Compound	System	Functional	Remark	Result
low-cristobalite SiO2(101) with 4.9 single silanol groups per square nanometre	reaction O-Mo(NtBu)2(NMe2)* + H → O-Mo(NtBu)2* + HNMe2 (ligand's removal by a hydrogen atom; following O-H* + Mo(NtBu)2(NMe2)2 → O-Mo(NtBu)2(NMe2)* + HNMe2; the grafted Mo is bonded to one O of the surface), lateral cell area of 1.63 nm²	transition-state theory on ωB97M-V//r2SCAN+rVV10	not checked against measurements; the surface has already gained unpaired spins	log10 of the rate constant in s⁻¹ from the adsorbed state at 100 °C 8.8; log10 of the rate constant in s⁻¹ from the adsorbed state at 200 °C 9.7; log10 of the rate constant in s⁻¹ from the adsorbed state at 300 °C 10.3; log10 of the rate constant in s⁻¹ from the adsorbed state at 400 °C 10.7
otherwise clean Si(001)-2×1	reaction SiH2* → Si* + H2(g) (elimination from an adsorbed fragment; the group's H leaves with one of its own H atoms) bridging the two atoms of one dimer (Si and Si), 2.36 nm² cell	transition-state theory on rev-vdW-DF2//r2SCAN+rVV10	not checked against measurements; a higher saddle may lie on the way	log10 of the rate constant in s⁻¹ at 400 °C 3.3; log10 of the rate constant in s⁻¹ at 600 °C 5.9; log10 of the rate constant in s⁻¹ at 800 °C 7.6; log10 of the rate constant in s⁻¹ at 1000 °C 8.7
otherwise H-terminated Si(001)-(2×1)	reaction Si2H6(g) → SiH3* + SiH3* (dissociative adsorption) at the two atoms of one dimer (bare Ge and bare Ge), lateral cell area of 2.36 nm²	transition-state theory on HSE06-D3(BJ)//r2SCAN+rVV10	r2SCAN+rVV10 missed its lab check on barriers	log10 of the rate constant in s⁻¹ from the adsorbed state at 800 °C 8.5; log10 of the rate constant in s⁻¹ from the adsorbed state at 1000 °C 9.0